Calculated properties

## dissociation of TaF5* into TaF4* and F* on the Si-terminated TaSi2(10-12) surface precovered with 11.8 Si atoms/nm², in-plane cell area 1.53 nm²
harmonic transition-state theory on optB88-vdW//rev-vdW-DF2 results
remark: the same calculation in rev-vdW-DF2 missed its lab check on clean surfaces' barriers; may be too fast, as any rise to the separated fragments isn't counted
log₁₀ of the forward rate constant k_f (s⁻¹) at 200 °C: 9.7
log₁₀ of the forward rate constant k_f (s⁻¹) at 300 °C: 10.1
log₁₀ of the forward rate constant k_f (s⁻¹) at 400 °C: 10.3
reactive sticking coefficient at 300 °C (log10): 0.0